Simulation summary

PBEsol on r2SCAN+rVV10 geometries gives the Pt(111)/wz-AlN(0001)/Pt(111) heterostructure under short-circuit conditions (8 cation planes thick, fcc Pt strained to fit the film, abrupt single-domain model, with 1/3 N removed for each outermost cation at its top interface, polarized away from the top interface) (remark: the same calculation in HSE06 missed its lab check; an electrode reconstructed) an electron Schottky barrier height with polarization pointing away from the interface of 2.43 eV, a Φn (P pointing toward the interface) of 2.91 eV, a p-type Schottky barrier with polarisation pointing away from the interface of 1.80 eV and a hole Schottky barrier height with polarization pointing toward the interface of 1.32 eV.

HSE06 band edges on the r2SCAN+rVV10 line-up predicts that a shorted capacitor of polar (Pca21) ZrO2 (001) between W(110) electrodes (8 cation planes thick, bcc W strained to fit the film, abrupt single-domain model, polarization counted from cubic fluorite, with 1/2 O removed for each outermost cation at its top interface, polarized away from the top interface) (remark: this method missed its lab check) has an electron Schottky barrier height with polarization pointing away from the interface of 1.79 eV, a Φn (P pointing toward the interface) of 2.30 eV, a p-type Schottky barrier with polarisation pointing away from the interface of 3.76 eV and a hole Schottky barrier height with polarization pointing toward the interface of 3.25 eV.

LDA on r2SCAN+rVV10 geometries predicts that the short-circuited TiN(111)/Pca2_1-Hf0.5Zr0.5O2(001)/TiN(111) heterostructure with each electrode terminated by its Ti plane (8 cation planes thick, ordered alloy, rock-salt TiN strained to fit the film, abrupt single-domain model, polarization counted from cubic fluorite, with Hf in place of all the outermost cations at its top interface, polarized away from the top interface) (remark: the same calculation in HSE06 missed its lab check; the film became distorted at an interface) has an electron Schottky barrier height with polarization pointing away from the interface of 0.67 eV, a Φn (P pointing toward the interface) of 0.31 eV, a p-type Schottky barrier with polarisation pointing away from the interface of 3.29 eV and a hole Schottky barrier height with polarization pointing toward the interface of 3.65 eV.

PBEsol with a finer k-mesh on r2SCAN+rVV10 geometries predicts that a shorted capacitor of tetragonal (P4mm) PbZr0.5Ti0.5O3 (001) between Cr(001) electrodes (16 cation planes thick, ending in (Zr,Ti)O2 below and PbO above, ordered alloy, bcc Cr strained to fit the film, abrupt single-domain model, polarized away from the top interface) (remark: the same calculation in HSE06 missed its lab check; sensitive to spin; carriers spilled into the film in r2SCAN+rVV10, so barriers and fields reflect a pinned band edge, not the interface; electrons in the film probably pin an interface's barrier) has an electron Schottky barrier height with polarization pointing away from the interface of 0.22 eV, a Φn (P pointing toward the interface) of -0.02 eV, a p-type Schottky barrier with polarisation pointing away from the interface of 2.18 eV and a hole Schottky barrier height with polarization pointing toward the interface of 2.42 eV.

r2SCAN+rVV10 predicts that a metal–ferroelectric–metal stack (P4mm KNbO3 (001) film, VN (001) electrodes, short-circuited) (17 cation planes thick, ending in KO, rock-salt VN strained to fit the film, started as one domain, polarity named as it started) (remark: the same calculation in HSE06 missed its lab check; the film split into two opposed domains, so its polarization and field are only means; carriers spilled into the film in r2SCAN+rVV10, so barriers and fields reflect a pinned band edge, not the interface; rough, as the potential in the film isn't linear) has an electron Schottky barrier height with polarization pointing away from the interface of -0.52 eV, a Φn (P pointing toward the interface) of -0.54 eV, a p-type Schottky barrier with polarisation pointing away from the interface of 2.45 eV and a hole Schottky barrier height with polarization pointing toward the interface of 2.47 eV.

LDA on r2SCAN+rVV10 geometries gives a metal–ferroelectric–metal stack (P4mm PbZr0.5Ti0.5O3 (001) film, TiN (001) electrodes, short-circuited) (16 cation planes thick, ending in (Zr,Ti)O2 below and PbO above, ordered alloy, rock-salt TiN strained to fit the film, abrupt single-domain model, polarized toward the top interface) (remark: the same calculation in HSE06 missed its lab check; the electrode is strained by up to 5.5%; sensitive to spin; a band edge may be pinned at the Fermi level) an electron Schottky barrier height with polarization pointing away from the interface of 0.22 eV, a Φn (P pointing toward the interface) of 0.20 eV, a p-type Schottky barrier with polarisation pointing away from the interface of 2.12 eV and a hole Schottky barrier height with polarization pointing toward the interface of 2.14 eV.

r2SCAN+rVV10 predicts that ferroelectric orthorhombic (Pca2_1) Hf0.5Zr0.5O2(001) sandwiched between short-circuited Si-terminated CoSi2(001) electrodes (8 cation planes thick, ordered alloy, fluorite-type CoSi2 strained to fit the film, abrupt single-domain model, polarization counted from cubic fluorite, with 1/2 O removed for each outermost cation at its top interface, polarized away from the top interface) (remark: the same calculation in HSE06 missed its lab check; the electrode is strained by up to 5.1%) has an electron Schottky barrier height with polarization pointing away from the interface of 1.77 eV, a Φn (P pointing toward the interface) of 1.59 eV, a p-type Schottky barrier with polarisation pointing away from the interface of 2.83 eV and a hole Schottky barrier height with polarization pointing toward the interface of 3.01 eV.

HSE06 band edges on the r2SCAN+rVV10 line-up gives a shorted capacitor of wurtzite Al0.67Sc0.33N (0001) between W(110) electrodes (8 cation planes thick, ordered alloy with zigzag chains of the rarer cation, bcc W strained to fit the film, abrupt single-domain model, with 1 N added for each outermost cation at its top interface, polarized toward the top interface) (remark: this method missed its lab check) an electron Schottky barrier height with polarization pointing away from the interface of 1.36 eV, a Φn (P pointing toward the interface) of 2.27 eV, a p-type Schottky barrier with polarisation pointing away from the interface of 2.94 eV and a hole Schottky barrier height with polarization pointing toward the interface of 2.04 eV.